Simulation summary

Within r²SCAN, LaIr2O6 in P-31m is found to have an energy above hull of 56 meV/atom, a cohesive energy of 5.57 eV/atom, a density of 8.38 g/cm³ and a formation energy with spin-orbit coupling of -1.688 eV/atom. Na2PdH4 in I4/mmm was studied in r²SCAN, where its energy above hull equals 0.0 meV/atom, its cohesive energy equals 2.54 eV/atom and its density equals 2.87 g/cm³.